Crystal, Space group, System, Functional, Remark, Result
C, No. 227, "(As_C–H_i) defect complex, charge 0, atom: As with 1 H at 1.44 Å and 4 C at 1.79 to 1.84 Å, part of the defect", HSE06 ΔSCF on r2SCAN geometries, such values missed their lab check, As 3d binding energy minus that of arsenic substituting for carbon in charge state +1 -2.73 eV
free pair of neutral silicon and rubidium atoms, -, lowest-energy electronic state found, scalar-relativistic r2SCAN, -, highest occupied molecular orbital (HOMO) energy at r = 0.5 Å -3.16 eV; highest occupied molecular orbital (HOMO) energy at r = 0.6 Å -3.53 eV; highest occupied molecular orbital (HOMO) energy at r = 0.7 Å -3.48 eV; highest occupied molecular orbital (HOMO) energy at r = 0.8 Å -3.55 eV; highest occupied molecular orbital (HOMO) energy at r = 0.9 Å -3.58 eV; highest occupied molecular orbital (HOMO) energy at r = 1 Å -2.69 eV
4H-SiC, P63mc, "interstitial C next to interstitial H, in its lowest form at each charge", DFT-HSE06, not checked against measurements, "relaxation volume of the defect with charge +1, electron chemical potential at the VBM 13.2 Å³; V_rel (q = +1, E_F = CBM) 13.6 Å³; linear strain dependence of the formation energy under in-plane biaxial tension on (001), defect charge +1, Fermi level pinned at the valence band edge -374 meV/%; strain derivative of the defect formation energy for uniaxial stress along [100] (tensile strain positive), charge state +1, E_F at the VBM, minimum over defect orientations -179 meV/%; max. dE_f/dε over orientations (uniaxial stress ∥ [100], tensile ε > 0, q = +1, E_F = E_VBM) -86 meV/%"
low-cristobalite SiO2(101) (single-silanol coverage: 4.9 nm⁻²), -, "band of the O-H stretch of weakly hydrogen-bonded OH bonded to Si (one mode per cell) at the reacting site before the step O-H* + Hf(MeCp)2Me(OMe) → O-Hf(MeCp)2(OMe)* + CH4, 1.6 nm² surface cell", r2SCAN+rVV10, -, bond length averaged over the stretching bonds 0.968 Å; Cartesian force constant of the bonded pair projected onto the bond axis 47.1 eV/Å²; hydrogen-bonding distance r(H···O) 2.30 Å
polar orthorhombic (Pca21) ZrO2 with Ca on 9.38% of the cation sites and compensating vacancies on 4.69% of the O sites, -, "stress-free, one quasi-random Zr29Ca3O61 cell, lowest unconstrained path found for polarization reversal in 32 formula units", HSE06 on r2SCAN+rVV10 geometries, not checked against measurements; the polar phase is strongly distorted, ferroelectric switching energy barrier 63.7 meV per formula unit
the aqueous cleavage of the Si-N bond of Si(NH2)3-NHSiH3 (a cluster model of silicon nitride) by water (helped by acetic acid), -, "3 further explicit waters, etchant at 1 mol/L, associative path", ωB97M-V/C-PCM//B3LYP-D4, this method missed its lab check, "ΔG(TS4) vs. separated reactants (Si–N cleavage, 25 °C) 11.2 kJ/mol; relative free energy of the product complex (PC) at 25 °C, with the sum of the isolated reactants set to zero -85.3 kJ/mol"
OH-terminated amorphous TiO2 (4.1 OH nm⁻²), -, "reaction HfCp2Cl2 → Hf(C5H5)2Cl* + Cl* (HfCp2Cl2 = dichlorobis(cyclopentadienyl)hafnium), surface cell area 1.46 nm²", r2SCAN+rVV10, one patch of a glass that a learned potential made, Hf–O separation at the saddle point for the bond that forms 2.10 Å; Cl–Ti separation at the saddle point for the bond that forms 2.40 Å; Hf–Cl separation at the saddle point for the bond that breaks 3.40 Å; minimum possible magnitude of the transition state's imaginary frequency 27 cm⁻¹
InGaZnO4, No. 10, "Ga_In defect, Ga and Zn ordered in rows, charge 0, on the In site with 6 O at 2.17 to 2.23 Å, atom: O with 2 Ga at 1.94 to 2.12 Å and 2 In at 2.22 Å, 2.1 Å from the defect", r2SCAN ΔSCF, such values missed their lab check, O 1s binding energy shift with respect to the corresponding site in the pristine bulk -0.04 eV; O 1s binding energy minus its site-averaged value in the defect-free lattice -0.14 eV; O 1s initial-state CLS vs. the equivalent site in defect-free bulk -0.03 eV; screening contribution to the O 1s binding-energy shift with respect to the corresponding site in the pristine crystal -0.01 eV
"initially bare TiN(100), after replacing 8.4 N per nm² by 2 O each", -, 0.71 nm² supercell, r2SCAN+rVV10, "a rebuilt layer, which a real surface needn't reach", "⟨q_Bader⟩ before modification, surface Ti sites taking up 1 added O 1.78 e; ⟨q_Bader⟩ after modification, surface Ti coordinated by 1 added O 1.91 e; ⟨d(Ti–N)⟩ of the intact back bonds before modification for surface Ti bonded to 1 of the added O atoms 2.110 Å; ⟨d(Ti–N)⟩ of the intact back bonds after modification for surface Ti bonded to 1 of the added O atoms 2.110 Å"
bare AlN(10-10), -, "surface Al atom (bonded to 3 N, and to C of the adsorbate; 0.1 Å above the adsorbate-free surface's top heavy atom; one of 2 alike) beside reacted InMe3 (split into CH3In (on N) and 2 × CH3 (on Al)), coverage 1.08 per nm²", HSE06 ΔSCF on r2SCAN+rVV10 geometries, "its lab check passed, but had no case like this; its calibration, in a metal, may not carry over; other products may be lower", "Al 2p3/2 core ionization energy (relative to the vacuum level of the surface with no adsorbate, calibrated using one experimental peak) 77.44 eV"
MgIr3Si7, R-3c, r2SCAN structure, LAK + Boltzmann transport with a constant mean free path, the same calculation in r2SCAN missed its lab check, 1/(e·abs(mean R_H)) at 295 K 0.827 ×10²² cm⁻³; μ_H/λ at 295 K (mean free path λ in nm) 2.82 cm²/Vs
8-formula-unit SrHfO3 perovskite supercell with 4 Ca substituted for Sr, -, "one quasi-random cell, stress-free, space group Pm", r2SCAN+rVV10, not checked against measurements, Ca effective coordination number 6.6; largest deviation of Ca from its ideal lattice site 0.29 Å; mean distance between hafnium and its coordinating neighbours 2.079 Å; d_min of Hf bonds 2.059 Å; Hf effective coordination number 6; largest deviation of Hf from its ideal lattice site 0.04 Å